Simulation summary

When a 2D form of YSiTe₃ (P-31m) (2 ML) is calculated with v2-sregTM, the hole eff. mass (directional harmonic avg.) is 0.269 m_e.

When Sn substituting for Nb in NbW3 (P42/mmc) (1 in 8) is calculated with r²SCAN+rVV10, the DOS within ~0.4 eV of EF is 0.547 states/eV per atom.

We ran r²SCAN+rVV10 on intermetallic FeCo₂Ni₂ (I4mm) and found that its DOS within ~0.4 eV of EF is 0.840 states/eV per atom, its spin polarization near the Fermi level is -66.27 % and its maximum site-projected spin moment is 2.906 μ_B.

We ran r²SCAN on intermetallic Hf₄Zn (Fmmm) and found that its unit-cell edge length a is 4.530 Å, its unit-cell parameter b is 4.555 Å, its c-axis lattice parameter is 20.02 Å, its crystallographic density Dx is 12.53 g/cc, its mean nearest-neighbour distance is 2.958 Å and its mean interatomic distance between hafnium and its 12 nearest neighbouring atoms is 3.117 Å.